Simulation summary

When monoclinic Fe4Li2OF8 in #9 is calculated with PBE+U, the formation energy per atom is -2.56 eV/atom.
We ran DFT (PBE) on monoclinic SnGeSiO6 in #3 and found that its formation energy per atom is -1.71 eV/atom.
We ran DFT (PBE) on zinc-blende SiGe in F-43m and found that its formation energy per atom is 0.03 eV/atom.
We ran RPBE on trigonal ordered Al0.5In0.5N in #156 and found that its formation energy per atom is -0.36 eV/atom.